| formula | case | theory | remark | log10 of the first-order rate constant for reaction of the adsorbed species, in s⁻¹, at 250 °C |
|---|---|---|---|---|
| amorphous SiO₂ surface with an OH density of 4.1 nm⁻² | reaction O-H* + Mo(cht)(CO)3 → O-Mo(CO)3(cht·H)* (Mo(cht)(CO)3 = tricarbonyl(cycloheptatriene)molybdenum) at a full inhibitor layer of trimethoxy(propyl)silane (bound by Si(nPr)(OMe)3 + H* → SiC5H13O2* + CH4O; 2.8 per nm²), 1.45 nm² cell, gas at 10 Pa | transition-state theory on HSE06-D3(BJ)//r²SCAN+rVV10 | not checked against measurements; from a constrained structure, not a true saddle; one patch of a glass that a learned potential made; the slab has a lower form; with estimated vibrations | -16.5 |
| hydroxylated monoclinic ZrO₂(-111) with 4.5 bridging OH nm⁻² | reaction O-[C4H12NSi]* + Hf(NMe2)4 → O-Hf(NMe2)3* + [C4H12NSi]NMe2* (Hf(NMe2)4 = tetrakis(dimethylamido)hafnium) at a full inhibitor layer of bis(dimethylamino)dimethylsilane (bound by SiMe2(NMe2)2 + H* → SiC4H12N* + C2H7N; 2.3 per nm²), less one molecule per cell,, 1.33 nm² cell, gas at 10 Pa | transition-state theory on rev-vdW-DF2//r²SCAN+rVV10 | not checked against measurements; an unconfirmed saddle; with estimated vibrations | -21.2 |
| amorphous Ta₂O₅ surface with an OH density of 4.7 nm⁻² | reaction Ru(EtCp)(dmpd) → Ru(EtCp)* + dmpd* (Ru(EtCp)(dmpd) = (2,4-dimethylpentadienyl)(ethylcyclopentadienyl)ruthenium), 1.27 nm² cell, gas at 10 Pa | transition-state theory on rev-vdW-DF2//r²SCAN+rVV10 | this method missed its lab check on sticking probabilities; a lower path may exist; one patch of a glass that a learned potential made; the slab has a lower form; with estimated vibrations | -13.9 |
| bare Ru(0001) | reaction [C5H14NSi]* + SiH2(NEt2)2 → NEt2* + [C5H14NSi]SiH2(NEt2)* (SiH2(NEt2)2 = bis(diethylamino)silane) at a full inhibitor layer of (dimethylamino)trimethylsilane (bound by SiMe3(NMe2) → SiC5H14N* + ½ H2; 1.9 per nm²), 1.57 nm² cell, gas at 10 Pa | transition-state theory on rev-vdW-DF2//r²SCAN+rVV10 | not checked against measurements; from a constrained structure, not a true saddle; with estimated vibrations | -21.5 |
| clean W(110) surface | reaction [S]* + Mo(NMe2)4 → NMe2* + [S]Mo(NMe2)3* (Mo(NMe2)4 = tetrakis(dimethylamido)molybdenum) at a full inhibitor layer of butanethiol (bound by BuSH → C4H9* + S* + ½ H2; 2.7 per nm²), less one molecule per cell,, 1.48 nm² cell, gas at 10 Pa | transition-state theory on rev-vdW-DF2//r²SCAN+rVV10 | not checked against measurements; from a constrained structure, not a true saddle; its electronic state is in doubt; the top may be a constrained point on the way into the layer; with estimated vibrations | -0.8 |
| bare TiN(100) | reaction [C6H6N]* + Zr(NMe2)4 → NMe2* + [C6H6N]Zr(NMe2)3 (Zr(NMe2)4 = tetrakis(dimethylamido)zirconium) at a full inhibitor layer of aniline (bound by aniline → C6H6N* + ½ H2; 4.5 per nm²), 1.78 nm² cell, gas at 10 Pa | transition-state theory on rev-vdW-DF2//r²SCAN+rVV10 | not checked against measurements; from a constrained structure, not a true saddle; its electronic state is in doubt; with estimated vibrations | -34.3 |
| model ruthenium native oxide, disordered RuO₂ on Ru(0001), OH density 3.8 per nm² | reaction O-H* + Ru(tmm)(CO)3 → O-Ru(CO)3(tmm·H)* (Ru(tmm)(CO)3 = tricarbonyl(trimethylenemethane)ruthenium) at a full inhibitor layer of aniline (bound by aniline + OH* → C6H6N* + H2O; 3.8 per nm²), less one molecule per cell,, 1.57 nm² cell, gas at 10 Pa | transition-state theory on optB88-vdW//r²SCAN+rVV10 | not checked against measurements; its electronic state is in doubt; one patch of a glass that a learned potential made; with estimated vibrations | -1.1 |
| β-Si₃N₄(0001) with 6.0 OH/nm² and 6.0 NH/nm² | reaction RuCpEt(CO)2 → Ru(C5H5)Et(CO)* + CO (RuCpEt(CO)2 = dicarbonyl(cyclopentadienyl)(ethyl)ruthenium), 1.50 nm² cell, gas at 10 Pa | transition-state theory on rev-vdW-DF2//r²SCAN+rVV10 | this method missed its lab check on sticking probabilities; the slab has a lower form; with estimated vibrations | -7.2 |
| Si(100)-(2×1), with one H on each dimer atom | reaction RuCpEt(CO)2 → Ru(C5H5)(CO)2* + Et* (opening one of the surface's Si-Si bonds; RuCpEt(CO)2 = dicarbonyl(cyclopentadienyl)(ethyl)ruthenium), 1.18 nm² cell, gas at 10 Pa | transition-state theory on optB88-vdW//r²SCAN+rVV10 | r2SCAN+rVV10 missed its lab check on sticking probabilities; with estimated vibrations | -6.7 |
| amorphous HfO₂ surface with an OH density of 6.7 nm⁻² | reaction O-[C6H11]* + HfCl4 → O-HfCl3* + [C6H11]Cl at a full inhibitor layer of 3-hexyne (bound by hexyne + H* → C6H11*; 2.5 per nm²), 1.19 nm² cell, gas at 10 Pa | transition-state theory on optB88-vdW//r²SCAN+rVV10 | not checked against measurements; from a constrained structure, not a true saddle; one patch of a glass that a learned potential made; with estimated vibrations | -5.4 |
| clean Mo(110) surface | reaction [C4H9S]* + Mo(PhEt)2 → [C4H9S]Mo(PhEt)* + PhEt (Mo(PhEt)2 = bis(ethylbenzene)molybdenum) at a full inhibitor layer of butanethiol (bound by BuSH → C4H9S* + ½ H2; 5.9 per nm²), 1.54 nm² cell, gas at 10 Pa | transition-state theory on rev-vdW-DF2//r²SCAN+rVV10 | not checked against measurements; from a constrained structure, not a true saddle; its electronic state is in doubt; with estimated vibrations | -66.0 |
| amorphous Al₂O₃ surface with an OH density of 7.2 nm⁻² | reaction C2H5* + H2 → C2H6 + H* at a full inhibitor layer of iodoethane (bound by EtI + H* → C2H5* + HI; 4.5 per nm²), 1.11 nm² cell, gas at 10 Pa | transition-state theory on ωB97M-V//r²SCAN+rVV10 | r2SCAN+rVV10 missed its lab check on layers' densities and losses; one patch of a glass that a learned potential made; the slab has a lower form; with estimated vibrations | -27.9 |